First-principles data

We ran r²SCAN on CaPtGeSi (Cmcm) and found that its imaginary part of the dielectric constant due to interband transitions at 0.5 eV is 42, its imaginary part of the dielectric constant due to interband transitions at 0.75 eV is 26, its imaginary part of the dielectric constant due to interband transitions at 1 eV is 21, its imaginary part of the dielectric constant due to interband transitions at 1.25 eV is 18, its imaginary part of the dielectric constant due to interband transitions at 1.5 eV is 12 and its imaginary part of the dielectric constant due to interband transitions at 2 eV is 8.3.